{"compound": "Cd1 In5 Tm2(112) surface", "space_group": "P4/mmm, tetragonal", "method": "r2SCAN", "work function [eV]": 3.99}
{"compound": "Al1 Fe2 Sc6(100) surface", "space_group": "Immm, orthorhombic", "method": "r2SCAN", "work function [eV]": 2.91}
{"compound": "Al6 B1 Fe10(0001) surface", "space_group": "P-31m, trigonal", "method": "r2SCAN", "work function [eV]": 3.84}
{"compound": "Ru4 U2 Y3(310) surface", "space_group": "C2/m, monoclinic", "method": "r2SCAN", "work function [eV]": 3.34}
{"compound": "Ag1 In2 Y1(114) surface", "space_group": "I4/mmm, tetragonal", "method": "r2SCAN", "work function [eV]": 3.86}
{"compound": "Cu1 Ge4 Hf2(061) surface", "space_group": "Cmcm, orthorhombic", "method": "LDA", "work function [eV]": 4.73}
{"compound": "Sb1 Sc2 Sn1(101) surface", "space_group": "Cmcm, orthorhombic", "method": "r2SCAN", "work function [eV]": 4.16}
{"compound": "B1 Ga1 Pt3(02-21) surface", "space_group": "R32, rhombohedral", "method": "r2SCAN", "work function [eV]": 5.18}
{"compound": "Ag1 Mn4 Se8(100) surface", "space_group": "F-43m, cubic", "method": "r2SCAN", "work function [eV]": 5.51}
{"compound": "Hf2 Pd3 Zn1(11-20) surface", "space_group": "P-3m1, trigonal", "method": "r2SCAN", "work function [eV]": 4.10}
{"compound": "ScHf5Si4", "space_group": "P4/m", "system": "(130) surface", "method": "r2SCAN", "work function [eV]": 3.85}
{"compound": "A15 Ta3Au(321) surface", "method": "r2SCAN", "work function [eV]": 4.04}